Relaxed structures from a DFT study of interstitial H at the Sb core of the 30° Shockley partial in GaSb (F-43m)

They can include metastable forms and reference structures, such as a clean host or a free molecule. Learned potentials proposed many of the starting structures, and made any amorphous part.

The defect in the dipole's cell (Ga288HSb288), relaxed in r2SCAN:
577
Lattice="23.1983 -21.2788 1.0439 21.9976 21.2788 -0.9209 0 0 17.3492" pbc="T T T"
Sb 13.516 10.177 -0.388
Ga 16.04 11.05 -0.25
Ga 31.078 11.069 -0.314
Sb 18.605 6.635 -0.2
Sb 26.132 6.625 -0.167
Ga 21.114 7.51 -0.166
Ga 28.627 7.506 -0.224
Sb 21.086 10.167 -0.179
Sb 28.594 10.158 -0.229
Ga 23.592 11.047 -0.174
Sb 16.067 13.715 -0.22
Ga 26.094 14.59 -0.167
Ga 18.672 3.98 -0.129
Ga 26.204 3.972 -0.108
Sb 23.593 13.704 -0.135
Ga 18.589 14.593 -0.147
Sb 26.119 17.246 -0.084
Sb 18.652 17.252 -0.056
Ga 16.459 0.444 0.048
Ga 23.843 0.431 0.046
Ga 21.172 18.152 -0.029
Sb 14.013 -0.486 0.139
Ga 14.038 -3.149 0.296
Ga 29.067 -3.097 0.264
Sb 31.693 -7.503 0.436
Sb 34.227 -3.878 0.434
Ga 11.614 -6.829 0.49
Ga 34.211 -6.564 0.535
Sb 11.627 -4.216 0.504
Sb 9.08 -7.579 0.64
Ga 6.61 -3.13 0.775
Ga 36.773 -3.038 0.929
Sb 6.641 -0.454 0.958
Ga 4.205 0.48 1.051
Sb 44.569 -0.459 1.183
Ga 42.101 0.449 1.25
Sb 4.567 3.121 1.314
Sb 36.935 -0.392 1.41
Ga 7.129 3.978 1.398
Sb 7.183 6.643 1.492
Ga 37.318 4.056 1.624
Sb 37.357 6.694 1.662
Ga 9.72 7.496 1.696
Sb 12.362 3.041 1.831
Sb 34.833 3.219 1.828
Ga 32.363 7.564 1.798
Sb 32.345 10.201 1.824
Ga 12.256 11.095 1.753
Ga 14.87 3.969 1.948
Sb 14.812 6.631 1.862
Sb 29.888 6.634 1.935
Sb 17.31 10.174 1.932
Ga 27.343 11.041 1.948
Sb 10.36 -0.682 2.034
Ga 29.949 3.979 2.005
Sb 22.377 6.627 2.012
Ga 17.329 7.514 1.954
Ga 24.877 7.506 2.003
Sb 24.844 10.16 1.991
Ga 19.825 11.051 1.986
Sb 19.838 13.71 2.026
Sb 27.335 13.692 1.982
Ga 22.348 14.595 2.043
Sb 32.52 -0.437 2.131
Sb 19.948 3.092 2.062
Sb 27.464 3.088 2.065
Ga 22.447 3.972 2.074
Sb 22.396 17.253 2.133
Ga 24.901 18.152 2.109
Sb 25.133 -0.454 2.212
Ga 20.123 0.442 2.226
Ga 27.624 0.434 2.169
Sb 17.649 -0.455 2.256
Ga 12.736 0.431 2.255
Sb 20.259 -18.165 2.385
Ga 22.763 -17.264 2.352
Sb 22.834 -14.609 2.435
Ga 25.346 -13.723 2.447
Ga 22.834 -6.642 2.441
Sb 22.774 -3.987 2.37
Ga 17.765 -3.11 2.384
Ga 25.276 -3.107 2.375
Ga 17.852 -13.709 2.497
Sb 17.857 -11.059 2.522
Sb 25.371 -11.065 2.477
Ga 20.355 -10.177 2.475
Ga 27.888 -10.188 2.528
Sb 20.333 -7.524 2.456
Sb 27.879 -7.528 2.497
Ga 15.327 -6.67 2.524
Sb 15.286 -4.016 2.466
Sb 30.353 -3.98 2.478
Ga 32.863 -3.054 2.53
Ga 12.862 -10.247 2.646
Ga 30.395 -6.64 2.578
Ga 10.345 -3.278 2.619
Sb 32.942 -11.101 2.688
Sb 12.856 -7.614 2.66
Sb 35.476 -7.503 2.739
Ga 34.809 0.707 2.664
Ga 7.831 -6.706 2.828
Sb 7.84 -4.063 2.894
Ga 38.008 -6.656 2.981
Ga 8.084 0.428 3.037
Sb 38.063 -3.994 3.072
Ga 40.61 -3.129 3.166
Sb 3.013 -0.457 3.208
Ga 0.549 0.458 3.281
Sb 40.881 -0.474 3.407
Ga 38.416 0.393 3.513
Sb 8.439 3.05 3.552
Sb 38.538 3.084 3.738
Ga 11.009 3.878 3.93
Sb 10.997 6.57 3.896
Ga 36.114 7.563 3.851
Sb 13.517 10.179 3.949
Ga 33.628 4.173 3.988
Sb 33.592 6.78 3.981
Ga 13.516 7.499 4.004
Ga 31.095 11.057 4.018
Sb 18.603 6.633 4.138
Ga 28.635 7.518 4.11
Sb 28.6 10.168 4.106
Ga 16.039 11.059 4.089
Sb 16.059 13.727 4.122
Sb 16.163 3.089 4.157
Sb 31.21 3.093 4.158
Ga 18.671 3.976 4.211
Ga 26.204 3.97 4.229
Sb 26.141 6.626 4.169
Ga 21.112 7.51 4.172
Sb 21.088 10.167 4.157
Ga 23.594 11.05 4.163
Sb 23.603 13.708 4.199
Ga 18.583 14.596 4.198
Ga 26.107 14.596 4.167
Sb 26.151 17.253 4.245
Ga 31.278 0.411 4.311
Sb 23.713 3.087 4.255
Sb 18.638 17.255 4.297
Ga 21.157 18.152 4.317
Sb 28.808 -0.455 4.392
Sb 21.39 -0.449 4.399
Ga 16.359 0.441 4.389
Ga 23.877 0.435 4.374
Sb 23.996 -18.16 4.515
Ga 26.521 -17.26 4.532
Ga 21.511 -3.102 4.528
Sb 13.886 -0.479 4.481
Ga 19.02 -17.271 4.573
Sb 19.086 -14.614 4.649
Sb 26.597 -14.604 4.619
Ga 21.586 -13.724 4.612
Sb 21.603 -11.066 4.643
Ga 24.109 -10.184 4.642
Sb 24.092 -7.527 4.621
Ga 19.078 -6.643 4.626
Sb 19.02 -3.99 4.56
Sb 26.545 -3.995 4.569
Ga 14.023 -3.136 4.626
Ga 29.052 -3.1 4.61
Ga 29.127 -13.735 4.695
Sb 29.16 -11.067 4.71
Ga 16.607 -10.179 4.701
Sb 16.584 -7.531 4.689
Ga 26.602 -6.651 4.65
Sb 14.12 -11.082 4.8
Ga 31.685 -10.183 4.83
Sb 31.699 -7.505 4.771
Ga 11.579 -6.712 4.811
Sb 11.561 -4.069 4.815
Sb 34.246 -3.882 4.768
Ga 34.219 -6.568 4.87
Sb 9.081 -7.577 4.974
Ga 6.654 -3.124 5.103
H 10.018 -0.651 5.078
Ga 36.814 -3.083 5.246
Sb 6.817 -0.455 5.232
Ga 34.895 0.701 5.177
Ga 4.345 0.459 5.334
Sb 44.504 -0.458 5.56
Ga 42.027 0.447 5.641
Sb 4.591 3.111 5.64
Sb 37.177 -0.465 5.697
Ga 7.153 3.952 5.724
Sb 7.196 6.625 5.818
Ga 37.344 4.061 5.92
Sb 37.367 6.697 5.996
Ga 9.727 7.489 6.03
Sb 34.874 3.199 6.078
Ga 12.256 11.094 6.091
Sb 12.353 3.044 6.184
Sb 14.81 6.631 6.202
Ga 32.356 7.582 6.184
Sb 32.342 10.218 6.185
Ga 14.864 3.969 6.29
Ga 29.94 3.988 6.305
Sb 22.377 6.626 6.348
Sb 29.883 6.643 6.275
Ga 17.327 7.514 6.291
Ga 24.878 7.505 6.336
Sb 17.312 10.174 6.266
Sb 24.844 10.159 6.327
Ga 19.828 11.049 6.323
Ga 27.342 11.039 6.286
Sb 27.332 13.689 6.323
Sb 32.745 -0.38 6.413
Sb 19.946 3.093 6.402
Sb 27.458 3.09 6.406
Ga 22.446 3.971 6.413
Sb 19.847 13.707 6.359
Ga 22.357 14.596 6.376
Ga 24.922 18.156 6.436
Ga 20.114 0.441 6.544
Sb 22.414 17.253 6.461
Sb 25.097 -0.456 6.577
Sb 17.633 -0.45 6.567
Ga 27.575 0.435 6.55
Sb 20.247 -18.166 6.729
Ga 22.756 -17.266 6.696
Sb 22.767 -3.987 6.713
Ga 17.753 -3.103 6.716
Ga 25.268 -3.108 6.716
Ga 12.693 0.439 6.662
Sb 22.831 -14.609 6.775
Ga 17.858 -13.703 6.83
Ga 25.343 -13.719 6.788
Sb 25.374 -11.06 6.815
Ga 20.355 -10.174 6.816
Sb 20.328 -7.521 6.8
Sb 27.89 -7.519 6.832
Ga 22.829 -6.642 6.783
Sb 15.272 -4.002 6.8
Sb 30.378 -3.959 6.809
Sb 10.303 -0.671 6.79
Sb 17.857 -11.054 6.863
Ga 27.892 -10.182 6.866
Ga 15.318 -6.655 6.858
Ga 30.409 -6.625 6.911
Ga 32.892 -3.016 6.852
Sb 32.945 -11.107 7.024
Ga 12.852 -10.212 6.971
Sb 12.837 -7.572 6.967
Sb 35.472 -7.504 7.081
Ga 10.335 -3.294 7.053
Ga 7.824 -6.708 7.166
Sb 7.826 -4.07 7.248
Ga 38.001 -6.653 7.333
Sb 38.044 -3.988 7.44
Ga 40.586 -3.117 7.517
Sb 3.092 -0.453 7.494
Ga 8.007 0.437 7.509
Ga 0.623 0.455 7.577
Sb 40.762 -0.453 7.802
Ga 38.275 0.482 7.949
Sb 8.425 3.06 7.912
Sb 38.511 3.141 8.088
Sb 10.993 6.568 8.236
Ga 36.112 7.567 8.184
Ga 11.002 3.875 8.289
Ga 33.643 4.011 8.299
Sb 33.627 6.668 8.305
Ga 13.511 7.499 8.343
Sb 13.518 10.178 8.287
Sb 28.597 10.166 8.445
Ga 16.042 11.052 8.425
Ga 31.08 11.087 8.359
Sb 16.163 3.088 8.498
Sb 31.177 3.121 8.484
Ga 18.665 3.98 8.548
Sb 18.604 6.637 8.476
Sb 26.132 6.628 8.509
Ga 21.114 7.512 8.51
Ga 28.627 7.513 8.451
Sb 21.088 10.169 8.496
Ga 23.595 11.05 8.501
Sb 16.07 13.717 8.455
Sb 23.6 13.708 8.539
Ga 18.592 14.594 8.528
Ga 26.101 14.599 8.506
Ga 31.405 0.478 8.555
Sb 23.709 3.086 8.595
Ga 26.203 3.974 8.568
Sb 18.659 17.253 8.619
Sb 26.143 17.254 8.587
Ga 21.18 18.152 8.646
Sb 21.34 -0.449 8.747
Sb 28.913 -0.446 8.689
Ga 16.392 0.441 8.727
Ga 23.829 0.432 8.726
Sb 24.013 -18.162 8.844
Sb 13.931 -0.454 8.847
Ga 19.018 -17.268 8.917
Ga 26.537 -17.267 8.86
Sb 26.606 -14.609 8.95
Sb 18.999 -3.984 8.899
Sb 26.556 -3.986 8.902
Ga 21.494 -3.102 8.867
Ga 29.067 -3.097 8.939
Sb 19.082 -14.61 8.988
Ga 21.585 -13.723 8.952
Ga 29.136 -13.744 9.022
Sb 21.607 -11.065 8.979
Sb 29.163 -11.074 9.043
Ga 16.595 -10.179 9.039
Ga 24.113 -10.181 8.98
Sb 16.565 -7.526 9.029
Sb 24.099 -7.524 8.956
Ga 19.061 -6.639 8.965
Ga 26.611 -6.645 8.984
Ga 14.009 -3.114 8.961
Sb 14.099 -11.064 9.135
Sb 31.694 -7.506 9.109
Sb 34.227 -3.88 9.108
Ga 31.685 -10.185 9.164
Ga 11.598 -6.732 9.16
Ga 34.211 -6.566 9.21
Sb 11.578 -4.11 9.205
Sb 9.084 -7.559 9.313
Ga 6.639 -3.114 9.455
Ga 36.772 -3.039 9.604
Sb 6.747 -0.45 9.667
Ga 4.289 0.457 9.699
Sb 44.586 -0.459 9.863
Ga 42.114 0.446 9.928
Sb 4.58 3.109 9.982
Sb 36.933 -0.394 10.086
Ga 7.139 3.966 10.068
Sb 7.19 6.635 10.161
Ga 37.319 4.055 10.298
Sb 37.358 6.694 10.335
Ga 9.724 7.493 10.367
Ga 12.257 11.095 10.428
Sb 12.351 3.016 10.525
Sb 34.833 3.219 10.501
Sb 14.808 6.628 10.538
Ga 32.363 7.573 10.472
Sb 32.342 10.212 10.497
Sb 10.23 -0.628 10.574
Ga 14.847 3.963 10.626
Sb 29.889 6.639 10.61
Ga 17.324 7.512 10.629
Sb 17.311 10.174 10.607
Ga 27.343 11.045 10.623
Sb 19.939 3.091 10.74
Sb 27.465 3.09 10.739
Ga 29.95 3.983 10.679
Sb 22.374 6.625 10.687
Ga 24.875 7.506 10.678
Sb 24.844 10.161 10.666
Ga 19.826 11.052 10.661
Sb 19.842 13.712 10.7
Sb 27.337 13.696 10.658
Ga 22.353 14.598 10.717
Sb 32.521 -0.437 10.804
Ga 27.624 0.435 10.842
Ga 22.441 3.97 10.751
Sb 22.41 17.257 10.807
Ga 24.919 18.157 10.781
Sb 25.133 -0.454 10.884
Sb 17.589 -0.446 10.946
Ga 20.079 0.44 10.908
Ga 22.769 -17.268 11.026
Sb 22.771 -3.986 11.043
Ga 25.274 -3.107 11.048
Ga 12.579 0.382 10.988
Sb 20.264 -18.167 11.059
Sb 22.838 -14.611 11.108
Ga 25.35 -13.726 11.121
Ga 20.355 -10.175 11.149
Sb 20.331 -7.522 11.129
Ga 22.833 -6.641 11.115
Sb 15.252 -3.99 11.142
Ga 17.738 -3.099 11.064
Ga 17.852 -13.706 11.171
Sb 17.856 -11.056 11.195
Sb 25.374 -11.067 11.15
Ga 27.89 -10.19 11.198
Sb 27.881 -7.53 11.169
Ga 15.306 -6.644 11.203
Sb 30.354 -3.981 11.151
Ga 32.863 -3.055 11.204
Ga 12.846 -10.195 11.324
Sb 12.821 -7.55 11.343
Ga 30.396 -6.642 11.251
Ga 34.809 0.707 11.338
Sb 32.945 -11.103 11.361
Sb 35.477 -7.503 11.414
Ga 10.314 -3.113 11.353
Ga 7.831 -6.697 11.505
Sb 7.856 -4.061 11.576
Ga 38.009 -6.656 11.656
Sb 38.065 -3.994 11.746
Ga 40.612 -3.129 11.84
Ga 8.195 0.418 11.834
Sb 3.074 -0.452 11.875
Ga 0.595 0.452 11.953
Sb 40.884 -0.474 12.08
Ga 38.418 0.391 12.186
Sb 8.42 3.065 12.246
Sb 38.541 3.082 12.409
Ga 36.112 7.569 12.517
Ga 10.983 3.886 12.599
Sb 10.996 6.576 12.573
Sb 13.518 10.179 12.625
Ga 33.629 4.174 12.66
Sb 33.592 6.781 12.653
Ga 13.513 7.5 12.679
Ga 31.096 11.06 12.695
Sb 16.147 3.083 12.834
Sb 31.211 3.093 12.831
Sb 18.596 6.628 12.814
Sb 26.142 6.626 12.843
Ga 21.107 7.507 12.848
Ga 28.636 7.52 12.785
Sb 21.086 10.165 12.832
Sb 28.6 10.171 12.781
Ga 23.592 11.049 12.837
Ga 16.039 11.06 12.764
Sb 16.06 13.727 12.797
Ga 26.107 14.597 12.843
Sb 23.713 3.087 12.929
Ga 18.658 3.97 12.888
Ga 26.205 3.97 12.903
Sb 23.603 13.708 12.874
Ga 18.584 14.596 12.872
Sb 26.152 17.255 12.927
Ga 23.874 0.434 13.043
Ga 31.28 0.41 12.983
Sb 18.641 17.256 12.97
Ga 21.161 18.153 12.988
Sb 28.81 -0.455 13.063
Sb 21.387 -0.449 13.062
Ga 16.287 0.435 13.1
Sb 24.005 -18.162 13.187
Ga 19.023 -17.273 13.245
Ga 26.531 -17.267 13.2
Sb 19.014 -3.989 13.227
Sb 26.547 -3.996 13.24
Ga 21.506 -3.103 13.199
Sb 13.792 -0.476 13.215
Sb 19.088 -14.615 13.32
Sb 26.603 -14.608 13.291
Ga 21.588 -13.725 13.284
Sb 21.605 -11.067 13.314
Ga 24.111 -10.185 13.314
Sb 24.093 -7.528 13.292
Ga 26.604 -6.653 13.322
Ga 19.075 -6.642 13.297
Ga 14 -3.122 13.324
Ga 29.053 -3.101 13.282
Ga 29.129 -13.731 13.359
Sb 29.161 -11.065 13.381
Ga 16.605 -10.176 13.371
Sb 16.58 -7.527 13.354
Sb 31.7 -7.504 13.445
Sb 34.246 -3.882 13.442
Sb 14.116 -11.075 13.459
Ga 31.686 -10.182 13.502
Ga 11.552 -6.644 13.518
Ga 34.219 -6.568 13.543
Sb 11.516 -3.984 13.537
Sb 9.076 -7.574 13.652
Ga 6.661 -3.141 13.782
Ga 34.895 0.701 13.85
Ga 36.814 -3.082 13.919
Sb 6.86 -0.474 13.949
Ga 4.382 0.457 14.033
Sb 44.517 -0.457 14.223
Ga 42.037 0.448 14.309
Sb 4.592 3.115 14.317
Sb 37.176 -0.464 14.369
Ga 7.137 3.992 14.39
Sb 7.19 6.652 14.495
Ga 37.345 4.059 14.589
Sb 37.368 6.695 14.66
Ga 9.725 7.5 14.701
Sb 34.875 3.199 14.75
Ga 12.256 11.098 14.766
Sb 12.313 3.019 14.861
Sb 14.796 6.614 14.878
Sb 29.882 6.641 14.949
Ga 32.357 7.576 14.857
Sb 17.306 10.165 14.941
Sb 32.342 10.211 14.859
Ga 14.838 3.944 14.965
Ga 29.941 3.986 14.978
Sb 22.377 6.625 15.021
Ga 17.316 7.502 14.966
Ga 24.878 7.504 15.01
Sb 24.842 10.158 15.001
Ga 19.823 11.044 14.997
Ga 27.341 11.036 14.962
Sb 19.843 13.704 15.033
Sb 27.328 13.686 15.001
Sb 32.745 -0.38 15.087
Sb 19.948 3.09 15.073
Sb 27.458 3.088 15.079
Ga 22.447 3.97 15.087
Ga 22.353 14.593 15.05
Sb 22.407 17.252 15.137
Ga 24.913 18.156 15.111
Sb 17.649 -0.457 15.227
Sb 25.101 -0.458 15.244
Ga 20.126 0.44 15.211
Ga 27.578 0.434 15.221
Sb 20.25 -18.165 15.402
Ga 22.76 -17.266 15.366
Sb 22.833 -14.609 15.448
Sb 22.769 -3.989 15.381
Ga 17.759 -3.11 15.391
Ga 25.27 -3.11 15.387
Ga 12.562 0.409 15.428
Ga 17.859 -13.705 15.5
Ga 25.345 -13.72 15.458
Sb 17.859 -11.056 15.53
Sb 25.374 -11.061 15.487
Ga 20.357 -10.177 15.486
Ga 27.893 -10.182 15.538
Sb 20.331 -7.524 15.468
Sb 27.89 -7.519 15.506
Ga 15.324 -6.667 15.532
Ga 22.832 -6.644 15.454
Sb 15.28 -4.016 15.469
Sb 30.378 -3.959 15.483
Ga 32.892 -3.016 15.526
Ga 12.854 -10.225 15.635
Sb 12.842 -7.588 15.624
Ga 30.409 -6.625 15.584
Sb 32.944 -11.098 15.699
Sb 35.472 -7.501 15.756
Ga 7.823 -6.72 15.844
Ga 10.311 -3.259 15.811
Sb 7.818 -4.083 15.937
Ga 38.001 -6.652 16.007
Sb 38.044 -3.987 16.113
Ga 40.586 -3.116 16.189
Sb 3.079 -0.451 16.169
Ga 0.612 0.458 16.25
Ga 7.927 0.47 16.204
Sb 10.287 -0.67 16.441
Sb 40.761 -0.451 16.468
Ga 38.275 0.484 16.619
Sb 8.39 3.086 16.579
Sb 38.509 3.144 16.76
Ga 10.976 3.889 16.949
Sb 10.984 6.577 16.912
Ga 36.116 7.553 16.851
Ga 33.643 4.008 16.973
Sb 33.628 6.663 16.979
Ga 13.508 7.497 17.017
Ga 31.404 0.476 17.229
Sb 16.169 3.083 17.166
Sb 31.176 3.119 17.158
Sb 23.712 3.085 17.268
Sb 21.359 -0.453 17.41
Sb 28.911 -0.447 17.363
Sb 24.008 -18.16 17.52
Ga 26.531 -17.262 17.532
Ga 21.505 -3.106 17.538
Ga 19.017 -17.267 17.59
Sb 26.602 -14.605 17.625
Ga 21.584 -13.723 17.624
Sb 24.099 -7.524 17.63
Ga 19.07 -6.648 17.636
Sb 19.014 -3.994 17.567
Sb 26.556 -3.987 17.576
Sb 19.081 -14.609 17.661
Ga 29.129 -13.734 17.701
Sb 21.606 -11.065 17.652
Sb 29.16 -11.067 17.721
Ga 16.601 -10.191 17.71
Ga 24.113 -10.181 17.653
Sb 16.577 -7.541 17.696
Ga 26.611 -6.645 17.658
Sb 14.107 -11.082 17.795
Ga 31.684 -10.181 17.84
